First-principles data

Crystal  System  Functional  Remark  Result
HfI4 adsorbed on bare anatase TiO2(101)  coverage 0.86 per nm², intact  r2SCAN+rVV10  not checked against measurements  adsorbate binding energy E_b (more negative = stronger binding) -2.52 eV
N2 adsorbed on Si-terminated C49-TiSi2(021) (axes a < c < b)  -  RPBE//rev-vdW-DF2  the same calculation in rev-vdW-DF2 missed its lab check  adsorption energy ΔE_ads (exothermic negative) 0.46 eV; formation energy w.r.t. NH3(g) + H2(g) 2.07 eV
Si3H8/NiSi(111) (Ni/Si termination, Cp precoverage 1.9 nm⁻²)  in-plane cell area 1.54 nm²  RPBE//rev-vdW-DF2  the same calculation in rev-vdW-DF2 missed its lab check on clean surfaces  adsorption energy ΔE_ads (exothermic negative) 0.37 eV
EtSH adsorbed on Ge(100)-(2×1), with one OH and one H on each dimer, and every OH on the same side of the row  associative (non-dissociative) adsorption at 0.78 nm⁻²  r2SCAN+rVV10  not checked against measurements  adsorbate binding energy E_b (more negative = stronger binding) -0.61 eV
CO adsorbed on bare Ru(0001)  coverage 0.99 per nm², intact  vdW-DF2  the same calculation in r2SCAN+rVV10 missed its lab check  adsorbate binding energy E_b (more negative = stronger binding) -1.57 eV
HN(CH3)2* on Co/Si-terminated CoSi2(110)  -  r2SCAN+rVV10//rev-vdW-DF2  the same calculation in rev-vdW-DF2 missed its lab check  adsorption energy ΔE_ads (exothermic negative) -1.38 eV; formation energy (gas-phase references: CH4, NH3, H2) 0.74 eV
dicobalt hexacarbonyl tert-butylacetylene adsorbed on bare Si(100), with buckled dimers (p(2×2))  associative (non-dissociative) adsorption at 0.42 nm⁻²  ωB97M-V//r2SCAN+rVV10  the same calculation in r2SCAN+rVV10 missed its lab check; partly dissociated, with a bond stretched by over 18%  adsorbate binding energy E_b (more negative = stronger binding) -2.49 eV
TiCl4 adsorbed on GaAs(100)-(2×2), ending in As dimers with one H each  coverage 0.78 per nm², intact  r2SCAN+rVV10  not checked against measurements  adsorbate binding energy E_b (more negative = stronger binding) -0.73 eV
atomic O adsorbed on bare tetragonal SrTiO3(001), TiO2-ended  coverage of 0.83 nm⁻²  ωB97M-V//r2SCAN+rVV10  not checked against measurements; the real surface's reconstruction is left out  adsorbate binding energy E_b (more negative = stronger binding) -2.50 eV; adsorption energy with respect to 1/2 O2(g) 0.18 eV
O3/H/Si0.5Ge0.5(100)-(2×1) with 1 ML H, i.e. one H per surface dimer atom  associative (non-dissociative) adsorption at 0.82 nm⁻²  rev-vdW-DF2//r2SCAN+rVV10  not checked against measurements; one random arrangement of the alloy; at best metastable, as a reacted form is lower in r2SCAN+rVV10; a bond of the surface opens  adsorbate binding energy E_b (more negative = stronger binding) -2.77 eV
3-hexyne adsorbed on TiN(111), with a full layer of NH in the places of the next N  associative (non-dissociative) adsorption at 0.68 nm⁻²  r2SCAN+rVV10  not checked against measurements; an idealized termination  adsorbate binding energy E_b (more negative = stronger binding) -0.58 eV
Cl2 on amorphous Si3N4 (4.3 NH2 and 4.3 NH per nm²)  associative (non-dissociative) adsorption at 0.86 nm⁻²  ωB97M-V//r2SCAN+rVV10  not checked against measurements; one small patch, and a learned potential made the glass; the surface is metastable, as it has a lower form  adsorbate binding energy E_b (more negative = stronger binding) -0.57 eV